cubic BaSrHf2O6 (Fm-3m) by r²SCAN → ρ 7.958 g/cm^3, mean nearest-neighbour (NN) spacing 2.239 angstrom
ScInO3 (Cm) by PBE → electron effective mass m* 0.38 mₑ
hexagonal In2SeS (P-6m2), under biaxial strain of +3% in the (0001) plane, other dimensions fixed by HSE06 → calculated minimum direct energy gap 0.883 eV
KScTi2O6 (P4/mmm) by r²SCAN → directionally averaged hole effective mass (harmonic mean) 1.399 mₑ
cubic LiZnAuSn (F-43m), at 1.5 GPa by PBEsol → density of states within about 0.2 eV of the Fermi energy 0.230 states/eV per atom, average electron speed at the Fermi level 10.74 10⁵ m/s
monoclinic CaCrSiO5 (C2/c) by PBE+U → E_form -2.92 eV/atom
cubic Sc2Ti2O7 (Fd-3m) by PBEsol → E_form -3.30 eV/atom
ZnRuP2 (R3m) by r²SCAN → density of states within about 0.2 eV of the Fermi energy 0.674 states/eV per atom, average electron speed at the Fermi level 3.965 10⁵ m/s
monoclinic PtCu (C2/m), ordered variant in R-3m by MEAM (force field) → mean atomic volume 13.8 Å3/atom
monoclinic Zr3TiO6Se2 (Pm) by PBE → calculated minimum direct energy gap 1.103 eV
tetragonal TaW2 (I4/mmm) by EAM (force field) → C44 132.8 GPa, νH 0.301, longitudinal wave velocity of the polycrystalline aggregate 4.787 km/s, speed of sound (shear waves, polycrystal) 2.555 km/s, Debye temperature derived from elastic moduli 334.1 K
CoNi3Si8 (P4/mmm), +1% biaxial strain in the (001) plane by PBE → lattice strain Δd/d0 of the (001) planes -1.196 %
tetragonal PbHfO2S (P4/mmm), at 3 GPa by PBE → mean atomic volume 17.3 Å3/atom
hexagonal gallium monosulfide (P-6m2) by r2SCAN+D3(BJ) → directionally averaged hole effective mass (harmonic mean) 0.423 mₑ
CuPt-ordered InGaSb2 (R3m), -1.5% biaxial strain in the (0001) plane by PET-OMat-S (machine-learned potential) (remark: without LO-TO splitting) → maximum zone-center phonon frequency (no LO-TO splitting) 197 cm⁻¹
tetragonal LuScN2 (P4/mmm) by rev-vdW-DF2 → mean atomic volume 12.3 Å3/atom